{"compound": "a-InGaZnO4 (cooling rate 270 K/ps)", "system": "O atom (bonded to 3 Ga at 1.78 to 1.96 Å), pristine structure from quench run 7", "method": "r2SCAN", "remark": "such values missed their lab check; a learned potential made the glass", "NQCC C_Q for ¹⁷O [MHz]": 4.76, "asymmetry η_Q of the quadrupole coupling tensor": 0.58}